Computed values

compound  system  functional  remark  n_s(defect) − n_s(no defect) within the same atom's sphere
a-InGaZnO4 (low density, 5.53 g/cc)  In atom (with a share of the trapped electrons; neighbours O at 2.11, 2.25 and 2.32 Å; nearest metal Ga at 3.12 Å; 3.23 Å from the defect) at interstitial H (charge -1; as a hydroxyl; nearest metals Ga at 2.3 Å, Ga at 2.4 Å, Ga at 3.0 Å, Ga at 3.0 Å and Ga at 3.1 Å)  r2SCAN  a learned potential made the glass; metals trap two of the electrons, and in HSE06 such forms are almost never as stable as charge +1; includes a lasting rearrangement of the glass  0.21